Relaxed structures from a DFT study of interstitial H near the interface of amorphous HfO2 on monolayer MoS2

They can include metastable forms and reference structures, such as a clean host or a free molecule. Learned potentials proposed many of the starting structures, and made any amorphous part.

A periodic cell (H9Hf46Mo16O96S32, charge +1), relaxed in r2SCAN+rVV10:
199
Lattice="12.6898 0 0 0 10.9897 0 0 0 19.6023" pbc="T T T"
S 1.408 1.43 1.541
S 4.55 1.436 1.546
S 7.717 1.431 1.499
S 10.928 1.438 1.528
S 6.133 4.172 1.524
S 9.338 4.156 1.512
S 12.521 4.162 1.522
S 1.415 6.915 1.518
S 7.721 6.917 1.493
S 10.925 6.902 1.472
S 3 9.687 1.528
S 6.138 9.688 1.542
S 9.336 9.698 1.485
S 12.533 9.681 1.482
S 2.98 4.171 1.569
S 4.543 6.939 1.558
Mo 9.323 6.008 3.036
Mo 10.933 8.747 3.012
Mo 7.74 8.754 3.045
Mo 2.978 0.514 3.108
Mo 6.148 0.521 3.09
Mo 9.317 0.522 3.052
Mo 12.504 0.501 3.078
Mo 1.395 3.254 3.114
Mo 4.569 3.26 3.11
Mo 7.737 3.263 3.059
Mo 10.922 3.268 3.085
Mo 2.982 6.008 3.109
Mo 6.152 6.011 3.074
Mo 12.507 6.005 3.06
Mo 1.409 8.75 3.062
Mo 4.569 8.763 3.103
S 1.368 1.407 4.65
S 7.741 1.44 4.628
S 10.887 1.417 4.629
S 6.174 4.186 4.637
S 9.321 4.193 4.619
S 12.493 4.197 4.646
S 1.388 6.928 4.641
S 7.753 6.932 4.607
S 10.898 6.927 4.576
S 9.345 9.645 4.556
S 12.502 9.638 4.592
S 6.178 9.669 4.646
S 4.569 1.426 4.668
S 2.991 4.178 4.679
S 4.584 6.926 4.655
S 2.973 9.661 4.654
H 9.014 10.103 6.686
H 11.235 7.429 6.977
O 2.472 2.028 7.217
H 9.004 3.393 7.157
O 12.042 2.568 7.33
O 11.867 10.652 7.266
H 6.28 5.41 7.411
O 12.113 7.504 7.373
O 9.123 10.785 7.359
O 6.691 6.284 7.541
Hf 10.701 1.189 7.553
O 1.564 4.754 7.602
O 3.616 6.614 7.604
O 5.309 3.862 7.775
O 4.282 9.784 7.816
O 8.931 2.796 7.922
O 1.878 9.769 7.964
Hf 3.573 4.721 8.24
Hf 3.076 0.507 8.313
O 5.148 1.075 8.256
Hf 1.019 2.844 8.329
O 10.999 4.969 8.352
Hf 12.632 9.281 8.403
O 7.545 8.962 8.475
Hf 6.566 2.573 8.647
Hf 0.08 5.811 8.561
Hf 3.228 8.207 8.623
Hf 5.957 10.195 8.839
O 1.272 7.498 9.06
Hf 7.18 7.031 9.247
O 7.479 0.659 9.257
O 1.01 1.099 9.286
O 9.087 6.411 9.425
O 10.681 8.832 9.415
Hf 9.078 10.048 9.408
O 10.448 0.707 9.455
O 2.963 3.184 9.56
O 7.455 4.373 9.557
Hf 9.586 4.381 9.609
O 5.27 8.068 9.564
O 0.585 4.247 9.91
O 3.66 5.553 10.13
O 3.137 0.179 10.321
O 12.164 6.534 10.443
O 0.412 9.691 10.363
O 5.929 2.518 10.519
O 11.107 3.171 10.589
O 3.03 8.287 10.759
O 5.763 10.555 10.776
Hf 10.187 7.337 10.935
O 8.415 8.524 10.851
O 8.539 2.632 11.038
O 6.472 6.204 11.081
Hf 1.141 0.509 11.177
Hf 0.857 7.919 11.17
Hf 10.285 1.553 11.334
Hf 4.593 6.956 11.281
O 8.859 10.912 11.327
Hf 7.079 1.043 11.425
Hf 2.889 3.999 11.402
O 10.234 5.322 11.382
Hf 6.815 4.145 11.541
Hf 12.175 4.665 11.627
Hf 4.01 10.174 11.848
O 1.478 5.448 11.959
O 1.737 2.309 12.077
O 11.616 8.249 12.143
O 12.03 0.738 12.223
O 4.841 4.242 12.253
O 5.207 8.584 12.479
O 2.047 10.244 12.491
Hf 8.24 9.281 12.762
O 8.174 4.659 13.023
O 9.26 7.38 12.99
O 1.486 7.892 13.037
O 4.517 0.595 13.064
O 6.831 2.417 13.053
O 3.729 6.54 13.125
O 7.116 10.864 13.187
O 9.793 1.657 13.336
O 12.266 3.568 13.385
O 12.171 6.142 13.629
O 9.937 9.813 13.552
O 2.745 4.026 13.663
Hf 1.778 6.08 13.978
Hf 11.175 0.318 14.13
Hf 1.294 2.61 14.114
Hf 11.047 7.918 14.059
O 5.996 5.937 14.172
Hf 8.505 2.999 14.277
Hf 5.001 7.734 14.322
Hf 4.614 4.457 14.401
Hf 8.025 6.264 14.368
O 7.157 8.297 14.379
Hf 1.599 9.458 14.375
Hf 5.883 0.878 14.451
O 1.716 0.566 14.646
O 12.241 9.555 14.595
O 3.551 9.116 14.843
O 4.786 2.512 15.116
Hf 11.545 4.794 15.145
O 9.959 6.151 15.124
O 0.912 4.584 15.319
O 12.447 1.714 15.401
O 1.392 7.547 15.381
O 10.181 3.248 15.472
O 7.788 4.501 15.504
O 3.432 5.831 15.456
O 7.534 1.76 15.562
O 5.724 10.3 15.691
O 10.308 0.451 15.895
O 9.726 8.727 15.918
O 2.268 2.635 16.094
O 11.937 6.658 16.313
O 7.815 6.889 16.447
O 5.239 7.793 16.35
O 5.263 4.495 16.598
Hf 7.093 8.867 16.571
O 1.601 9.725 16.643
Hf 1.365 0.775 16.673
Hf 3.92 9.528 16.843
Hf 11.188 2.155 17.021
Hf 4.245 2.541 17.085
Hf 10.096 7.103 17.087
O 3.362 0.561 17.245
O 11.804 4.146 17.151
Hf 0.78 7.77 17.213
Hf 1.208 4.027 17.283
Hf 7.169 5.066 17.319
O 8.034 10.541 17.253
Hf 3.783 6.035 17.426
Hf 10.099 10.152 17.41
Hf 7.703 1.582 17.543
O 12.071 0.117 17.676
O 1.564 5.976 17.814
O 3.043 7.948 17.778
O 5.762 1.628 17.942
O 11.488 8.499 17.914
O 0.522 2.23 17.973
O 3.21 4.06 18.04
O 5.656 9.369 18.145
O 9.729 1.311 18.18
O 7.819 3.455 18.164
O 9.134 5.666 18.231
O 8.812 8.448 18.251
O 5.647 6.112 18.493
H 12.308 0.188 18.614
H 5.882 10.184 18.614
H 9.498 4.889 18.671
H 5.812 6.933 18.976
H 8.632 8.222 19.17

A periodic cell (H9Hf46Mo16O96S32, charge -1), relaxed in r2SCAN+rVV10:
199
Lattice="12.6898 0 0 0 10.9897 0 0 0 19.6023" pbc="T T T"
S 1.406 1.312 1.546
S 4.55 1.318 1.548
S 7.725 1.315 1.501
S 10.938 1.315 1.532
S 9.345 4.048 1.506
S 12.533 4.05 1.527
S 6.133 4.062 1.525
S 1.428 6.805 1.524
S 7.726 6.808 1.499
S 10.938 6.797 1.478
S 2.989 9.559 1.529
S 6.139 9.564 1.547
S 9.343 9.581 1.506
S 12.541 9.559 1.484
S 2.979 4.061 1.58
S 4.54 6.818 1.57
Mo 9.329 5.896 3.039
Mo 10.945 8.637 3.03
Mo 2.978 0.394 3.112
Mo 6.152 0.404 3.09
Mo 9.322 0.41 3.062
Mo 12.507 0.379 3.094
Mo 1.4 3.137 3.124
Mo 4.573 3.144 3.115
Mo 7.742 3.151 3.056
Mo 10.928 3.155 3.083
Mo 2.984 5.892 3.135
Mo 6.159 5.897 3.081
Mo 12.52 5.893 3.069
Mo 1.404 8.629 3.073
Mo 4.57 8.645 3.112
Mo 7.742 8.638 3.059
S 7.741 1.33 4.627
S 10.892 1.313 4.634
S 6.182 4.069 4.638
S 9.326 4.079 4.615
S 12.497 4.082 4.647
S 7.761 6.814 4.613
S 10.906 6.809 4.584
S 9.349 9.533 4.571
S 12.508 9.524 4.614
S 1.376 1.288 4.659
S 4.572 1.307 4.667
S 2.996 4.056 4.692
S 1.389 6.813 4.662
S 4.594 6.811 4.665
S 2.974 9.544 4.66
S 6.177 9.558 4.653
H 9.007 10.114 6.665
H 11.233 7.448 6.979
H 9 3.417 7.147
O 2.462 2.048 7.233
O 12.046 2.582 7.345
O 11.888 10.667 7.272
O 9.131 10.794 7.337
H 6.266 5.446 7.416
O 12.108 7.521 7.38
Hf 10.71 1.197 7.531
O 6.676 6.32 7.542
O 1.56 4.769 7.609
O 3.608 6.637 7.605
O 5.299 3.89 7.773
O 4.278 9.805 7.815
O 8.921 2.823 7.913
O 1.88 9.785 7.972
Hf 3.07 0.522 8.323
O 5.138 1.103 8.255
Hf 3.564 4.744 8.252
Hf 1.019 2.86 8.356
O 10.995 4.985 8.351
Hf 12.637 9.293 8.423
O 7.534 8.99 8.462
Hf 6.563 2.604 8.645
Hf 0.074 5.828 8.565
Hf 3.231 8.225 8.637
Hf 5.948 10.223 8.842
O 1.274 7.513 9.057
O 7.471 0.689 9.229
O 1.019 1.116 9.307
Hf 7.173 7.059 9.253
O 10.443 0.73 9.43
O 9.084 6.44 9.416
O 10.677 8.866 9.407
Hf 9.068 10.077 9.392
O 7.441 4.42 9.547
O 2.958 3.219 9.574
Hf 9.576 4.406 9.615
O 5.265 8.096 9.566
O 0.588 4.275 9.925
O 3.653 5.59 10.128
O 3.147 0.183 10.323
O 12.152 6.561 10.43
O 0.427 9.701 10.374
O 5.92 2.556 10.508
O 11.105 3.207 10.58
O 3.028 8.3 10.771
O 8.409 8.559 10.83
O 5.771 10.586 10.774
Hf 10.182 7.369 10.933
O 8.538 2.669 10.988
O 6.475 6.245 11.082
Hf 1.146 0.525 11.208
Hf 0.859 7.92 11.188
Hf 10.29 1.581 11.313
Hf 4.586 6.973 11.306
O 8.848 10.954 11.297
Hf 7.074 1.087 11.418
Hf 2.867 4.044 11.426
O 10.228 5.354 11.381
Hf 6.804 4.184 11.544
Hf 12.17 4.698 11.644
Hf 4.012 10.202 11.868
O 1.467 5.512 11.959
O 1.754 2.329 12.084
O 11.614 8.269 12.125
O 12.024 0.774 12.196
O 4.832 4.308 12.241
O 5.23 8.619 12.462
O 2.062 10.276 12.512
Hf 8.24 9.328 12.746
O 4.543 0.662 13.022
O 6.835 2.476 13.019
O 8.175 4.707 13.006
O 9.255 7.423 12.964
O 3.722 6.597 13.141
O 1.468 7.931 13.052
O 7.132 10.921 13.179
O 9.796 1.728 13.29
O 12.293 3.621 13.368
O 9.943 9.868 13.493
O 2.748 4.065 13.664
O 12.177 6.199 13.676
Hf 1.761 6.136 14.031
Hf 11.17 0.388 14.145
Hf 1.3 2.63 14.145
Hf 11.029 7.978 14.055
O 6.001 5.98 14.159
Hf 8.53 3.059 14.269
Hf 5.022 7.789 14.322
Hf 5.887 0.934 14.442
Hf 4.611 4.501 14.425
Hf 8.034 6.317 14.365
O 7.175 8.35 14.356
Hf 1.585 9.463 14.425
O 12.218 9.61 14.574
O 1.673 0.568 14.674
O 3.569 9.159 14.81
O 4.758 2.538 15.112
O 9.976 6.222 15.11
Hf 11.55 4.842 15.205
O 12.42 1.806 15.338
O 0.918 4.602 15.333
O 1.39 7.568 15.42
O 7.507 1.846 15.523
O 10.172 3.328 15.456
O 7.793 4.562 15.488
O 3.433 5.851 15.466
O 5.718 10.364 15.66
O 10.15 0.592 15.795
O 9.777 8.773 15.854
O 2.241 2.629 16.102
O 5.292 7.863 16.322
O 7.826 6.943 16.431
O 11.934 6.612 16.458
O 5.269 4.526 16.587
Hf 7.114 8.937 16.562
O 1.635 9.711 16.645
Hf 1.263 0.746 16.723
Hf 3.913 9.546 16.835
Hf 11.211 2.129 17.036
Hf 4.212 2.492 17.087
Hf 10.087 7.172 17.089
O 11.819 4.125 17.175
O 8.053 10.61 17.168
O 3.33 0.568 17.293
Hf 1.211 4.021 17.301
Hf 7.169 5.11 17.306
Hf 10.202 10.235 17.344
O 12.039 0.163 17.384
Hf 3.775 6.016 17.441
Hf 0.765 7.809 17.367
Hf 7.728 1.618 17.497
O 3.148 7.931 17.744
O 1.62 5.957 17.829
O 5.785 1.621 17.915
O 11.42 8.559 17.898
O 0.527 2.243 18.016
O 3.232 4.013 18.058
O 5.668 9.476 18.125
O 9.726 1.343 18.191
O 7.802 3.495 18.15
O 9.128 5.71 18.226
O 8.775 8.533 18.209
O 5.66 6.151 18.488
H 5.868 10.342 18.51
H 9.505 4.932 18.652
H 5.812 6.991 18.94
H 8.607 8.372 19.143
H 1.002 8.362 19.226

A periodic cell (H9Hf46Mo16O96S32, charge -1), relaxed in r2SCAN+rVV10:
199
Lattice="12.6898 0 0 0 10.9897 0 0 0 19.6023" pbc="T T T"
H 1.913 10.328 0.354
S 2.873 9.769 1.244
S 12.514 9.681 1.449
S 1.403 1.447 1.503
S 4.599 1.426 1.524
S 7.734 1.412 1.508
S 10.932 1.437 1.517
S 6.159 4.166 1.533
S 9.357 4.151 1.512
S 12.538 4.158 1.508
S 1.449 6.89 1.488
S 7.737 6.915 1.52
S 10.935 6.898 1.465
S 9.335 9.689 1.499
S 3.011 4.17 1.56
S 4.577 6.986 1.602
S 6.119 9.646 1.586
Mo 2.981 0.478 3.019
Mo 12.516 0.497 3.048
Mo 9.348 5.997 3.044
Mo 12.53 6.005 3.039
Mo 10.949 8.741 3.011
Mo 1.445 8.773 2.974
Mo 6.176 0.492 3.101
Mo 9.338 0.515 3.059
Mo 4.588 3.241 3.1
Mo 7.763 3.249 3.064
Mo 1.417 3.251 3.098
Mo 10.945 3.261 3.079
Mo 3.021 5.998 3.108
Mo 6.177 5.991 3.102
Mo 7.763 8.747 3.079
Mo 4.625 8.735 3.239
S 1.405 1.382 4.603
S 4.564 1.393 4.635
S 7.761 1.43 4.633
S 10.919 1.41 4.623
S 6.192 4.15 4.642
S 9.35 4.179 4.621
S 12.525 4.199 4.628
S 1.416 6.946 4.6
S 7.786 6.912 4.625
S 10.935 6.919 4.57
S 9.384 9.64 4.57
S 12.556 9.629 4.553
S 2.964 9.669 4.618
S 3.011 4.16 4.669
S 4.608 6.869 4.703
S 6.234 9.676 4.708
H 8.981 10.111 6.665
H 11.302 7.437 6.878
H 8.975 3.397 7.142
O 2.463 2.045 7.242
O 11.865 10.656 7.268
O 12.022 2.575 7.357
H 6.255 5.426 7.402
O 12.131 7.51 7.369
O 9.111 10.775 7.354
Hf 10.688 1.187 7.521
O 1.552 4.756 7.618
O 6.666 6.295 7.553
O 3.603 6.611 7.637
O 5.291 3.865 7.789
O 4.271 9.784 7.823
O 8.906 2.812 7.918
O 1.87 9.771 7.978
Hf 3.064 0.509 8.313
O 5.133 1.081 8.261
Hf 1.003 2.847 8.347
Hf 3.555 4.716 8.258
O 10.983 4.981 8.352
Hf 12.625 9.284 8.404
O 7.529 8.961 8.482
Hf 6.556 2.582 8.648
Hf 0.066 5.816 8.565
Hf 3.219 8.211 8.639
Hf 5.945 10.2 8.839
O 1.264 7.499 9.075
O 7.464 0.663 9.245
O 1.002 1.101 9.299
Hf 7.164 7.028 9.26
O 10.426 0.715 9.428
O 9.075 6.42 9.426
O 10.672 8.838 9.414
Hf 9.066 10.05 9.398
O 2.946 3.191 9.586
O 7.435 4.397 9.559
Hf 9.57 4.388 9.607
O 5.26 8.073 9.578
O 0.56 4.251 9.914
O 3.661 5.548 10.151
O 3.132 0.172 10.32
O 12.152 6.537 10.447
O 0.405 9.694 10.364
O 5.915 2.527 10.516
O 11.088 3.183 10.581
O 3.023 8.285 10.773
O 5.755 10.561 10.776
Hf 10.177 7.343 10.94
O 8.406 8.528 10.853
O 8.524 2.641 11.005
O 6.465 6.215 11.098
Hf 1.131 0.51 11.191
Hf 0.84 7.925 11.181
Hf 10.277 1.555 11.312
Hf 4.582 6.955 11.303
O 8.843 10.92 11.311
Hf 7.07 1.053 11.421
Hf 2.895 3.996 11.436
O 10.219 5.329 11.383
Hf 6.808 4.151 11.553
Hf 12.162 4.668 11.636
Hf 4.001 10.174 11.852
O 1.473 5.438 11.967
O 1.753 2.294 12.091
O 11.605 8.254 12.132
O 12.012 0.75 12.197
O 4.843 4.251 12.27
O 5.208 8.593 12.487
O 2.04 10.236 12.493
Hf 8.227 9.287 12.764
O 6.825 2.425 13.035
O 8.165 4.67 13.029
O 9.249 7.384 12.992
O 1.477 7.882 13.04
O 4.507 0.604 13.055
O 3.724 6.548 13.143
O 7.105 10.873 13.182
O 9.777 1.687 13.296
O 12.278 3.575 13.368
O 9.923 9.825 13.521
O 2.749 4.022 13.679
O 12.165 6.149 13.654
Hf 1.759 6.071 13.995
Hf 11.15 0.351 14.139
Hf 1.294 2.59 14.14
Hf 11.029 7.935 14.066
O 5.995 5.952 14.185
Hf 8.506 3.01 14.282
Hf 5.003 7.748 14.339
Hf 4.611 4.468 14.441
Hf 8.029 6.279 14.393
O 7.162 8.31 14.398
Hf 1.577 9.449 14.388
Hf 5.87 0.877 14.454
O 12.226 9.584 14.551
O 1.682 0.535 14.666
O 3.529 9.092 14.843
O 4.757 2.497 15.122
O 9.971 6.163 15.135
Hf 11.54 4.775 15.174
O 12.416 1.754 15.343
O 0.91 4.56 15.324
O 1.333 7.531 15.384
O 7.499 1.781 15.538
O 10.16 3.265 15.457
O 7.782 4.521 15.505
O 3.409 5.827 15.473
O 5.681 10.289 15.668
O 10.155 0.528 15.81
O 9.898 8.704 15.876
O 2.232 2.59 16.104
O 11.961 6.548 16.413
O 5.219 7.788 16.366
O 7.826 6.918 16.471
O 5.263 4.502 16.579
Hf 7.059 8.878 16.609
O 1.614 9.673 16.645
Hf 1.251 0.715 16.716
Hf 3.877 9.511 16.853
Hf 11.196 2.084 17.037
Hf 4.205 2.462 17.088
Hf 10.143 7.108 17.112
O 11.804 4.084 17.157
O 8.052 10.523 17.151
O 3.316 0.527 17.293
Hf 1.197 3.982 17.294
Hf 7.178 5.06 17.331
Hf 0.796 7.73 17.253
O 12.046 0.116 17.4
Hf 3.779 5.992 17.448
Hf 10.23 10.182 17.361
Hf 7.717 1.543 17.512
O 1.599 5.923 17.837
O 3.034 7.915 17.797
O 5.771 1.579 17.901
O 11.57 8.467 17.93
O 0.512 2.209 18.004
O 3.22 4 18.036
O 7.82 3.427 18.128
O 5.627 9.411 18.145
O 9.723 1.26 18.188
O 9.141 5.654 18.22
O 8.904 8.502 18.241
O 5.64 6.048 18.509
H 5.824 10.231 18.621
H 9.512 4.891 18.681
H 5.768 6.716 19.195
H 8.767 8.344 19.181

A periodic cell (H9Hf46Mo16O96S32, charge +1), relaxed in r2SCAN+rVV10:
199
Lattice="12.6898 0 0 0 10.9897 0 0 0 19.6023" pbc="T T T"
S 7.615 1.287 1.531
S 6.025 4.03 1.532
S 9.232 4.024 1.534
S 1.298 6.787 1.541
S 7.623 6.792 1.517
S 10.818 6.781 1.51
S 12.409 9.548 1.536
S 1.28 1.275 1.622
S 4.436 1.286 1.569
S 10.817 1.294 1.576
S 2.858 4.022 1.579
S 12.412 4.023 1.555
S 4.433 6.797 1.561
S 2.881 9.548 1.56
S 6.03 9.542 1.567
S 9.22 9.56 1.562
Mo 2.872 0.368 3.148
Mo 6.037 0.379 3.116
Mo 9.202 0.39 3.105
Mo 12.383 0.356 3.141
Mo 4.458 3.119 3.121
Mo 7.626 3.126 3.078
Mo 10.812 3.136 3.116
Mo 2.872 5.866 3.116
Mo 6.045 5.87 3.082
Mo 9.215 5.874 3.064
Mo 12.398 5.871 3.089
Mo 1.294 8.613 3.1
Mo 4.457 8.619 3.121
Mo 7.621 8.612 3.09
Mo 10.823 8.609 3.072
Mo 1.285 3.119 3.154
S 6.06 4.05 4.646
S 9.204 4.06 4.642
S 7.636 6.783 4.631
S 10.79 6.779 4.62
S 9.222 9.506 4.611
S 12.395 9.494 4.649
S 1.265 1.27 4.701
S 4.464 1.293 4.692
S 7.617 1.311 4.661
S 10.774 1.299 4.671
S 2.891 4.046 4.694
S 12.385 4.069 4.675
S 1.288 6.782 4.664
S 4.476 6.777 4.66
S 2.87 9.511 4.686
S 6.054 9.529 4.677
H 9 10.129 6.674
H 11.232 7.461 6.993
H 9.014 3.421 7.13
O 2.486 2.077 7.204
O 12.053 2.598 7.315
O 11.897 10.694 7.252
O 9.144 10.809 7.343
H 6.275 5.447 7.401
O 12.121 7.542 7.361
Hf 10.714 1.218 7.527
O 6.687 6.322 7.522
O 1.581 4.79 7.59
O 3.627 6.648 7.608
O 5.317 3.905 7.765
O 4.3 9.829 7.787
O 8.943 2.835 7.905
O 1.897 9.814 7.943
O 5.164 1.119 8.235
Hf 3.584 4.753 8.249
Hf 3.095 0.552 8.293
Hf 1.028 2.882 8.316
O 11.019 5.013 8.321
Hf 12.653 9.32 8.39
Hf 0.1 5.852 8.545
O 7.561 8.999 8.45
Hf 6.584 2.617 8.624
Hf 3.246 8.256 8.602
Hf 5.973 10.234 8.814
O 1.292 7.544 9.041
O 7.49 0.699 9.23
Hf 7.199 7.065 9.222
O 1.034 1.137 9.269
O 10.459 0.736 9.428
O 9.113 6.458 9.393
O 10.702 8.871 9.395
Hf 9.092 10.083 9.386
O 7.473 4.43 9.527
O 5.294 8.118 9.538
O 2.973 3.223 9.564
Hf 9.606 4.428 9.577
O 0.589 4.281 9.887
O 3.689 5.582 10.136
O 3.162 0.211 10.3
O 0.441 9.732 10.344
O 12.199 6.565 10.431
O 5.944 2.568 10.492
O 11.119 3.215 10.555
O 3.057 8.331 10.737
O 8.437 8.56 10.829
O 5.781 10.59 10.754
Hf 10.214 7.377 10.906
O 8.546 2.682 10.999
O 6.496 6.249 11.055
Hf 1.17 0.553 11.16
Hf 0.887 7.963 11.155
Hf 10.289 1.6 11.288
Hf 4.622 7.006 11.255
O 8.86 10.96 11.296
Hf 7.085 1.087 11.394
Hf 2.936 4.028 11.419
O 10.261 5.365 11.355
Hf 6.842 4.196 11.518
Hf 12.199 4.69 11.606
Hf 4.029 10.208 11.83
O 1.497 5.463 11.96
O 1.784 2.335 12.078
O 11.652 8.283 12.101
O 12.04 0.797 12.16
O 4.883 4.26 12.252
O 5.232 8.623 12.477
O 2.067 10.271 12.469
Hf 8.249 9.327 12.733
O 4.532 0.647 13.031
O 6.852 2.466 13.026
O 8.208 4.715 12.997
O 9.288 7.423 12.969
O 1.528 7.915 13.024
O 3.765 6.556 13.081
O 7.13 10.911 13.16
O 9.825 1.749 13.289
O 12.338 3.638 13.382
O 9.957 9.867 13.477
O 2.787 4.065 13.677
O 12.211 6.199 13.705
Hf 1.804 6.109 13.968
Hf 11.052 8.006 14.017
Hf 11.213 0.386 14.065
Hf 1.333 2.633 14.122
O 6.066 5.98 14.132
Hf 8.518 3.054 14.224
Hf 5.015 7.738 14.306
Hf 5.894 0.917 14.421
Hf 4.665 4.509 14.403
Hf 8.095 6.321 14.375
O 7.203 8.341 14.382
Hf 1.609 9.492 14.359
O 12.266 9.648 14.507
O 1.733 0.581 14.635
O 3.545 9.082 14.827
O 4.798 2.544 15.119
O 10.076 6.253 15.144
Hf 11.635 4.85 15.203
O 12.443 1.758 15.333
O 10.21 3.369 15.422
O 0.987 4.636 15.357
O 3.494 5.941 15.414
O 1.247 7.559 15.375
O 7.535 1.818 15.524
O 7.89 4.574 15.478
O 5.715 10.319 15.634
O 10.188 0.507 15.751
O 10.004 8.737 15.854
O 2.245 2.631 16.094
O 5.26 7.793 16.347
O 5.371 4.598 16.51
O 7.906 6.967 16.473
Hf 7.088 8.903 16.538
O 1.624 9.732 16.611
Hf 1.29 0.747 16.677
O 12.018 6.339 16.712
Hf 3.929 9.565 16.808
Hf 11.001 2.108 16.883
Hf 4.23 2.476 17.068
Hf 10.217 7.144 17.117
O 8.109 10.506 17.112
O 3.39 0.542 17.181
O 12.024 3.791 17.28
Hf 1.34 4.077 17.319
Hf 7.259 5.081 17.301
Hf 0.884 7.757 17.259
Hf 10.3 10.211 17.336
Hf 3.922 6.088 17.394
O 12.093 0.401 17.522
Hf 7.683 1.523 17.493
O 1.765 5.968 17.837
O 3.075 7.992 17.771
O 11.704 8.589 17.821
O 5.765 1.594 17.945
O 3.382 4.094 17.973
O 7.886 3.413 18.058
O 5.674 9.441 18.109
O 9.682 1.244 18.155
O 9.222 5.663 18.204
O 1.316 2.181 18.314
O 9.089 8.555 18.279
O 5.761 6.113 18.503
H 5.861 10.278 18.556
H 9.598 4.911 18.677
H 0.825 1.941 19.109
H 5.952 6.874 19.064
H 8.995 8.459 19.233
